First-principles data

1. TaNb₂VN₄ in P3m1: DFT-LDA density of states within about 0.4 eV of the Fermi level 0.182 states/eV per atom
2. NiCu₂Al₃ in P4/mmm, cobalt substituting for copper, substituted fraction x = 1/8: r²SCAN+rVV10 density of states within about 0.4 eV of the Fermi level 0.258 states/eV per atom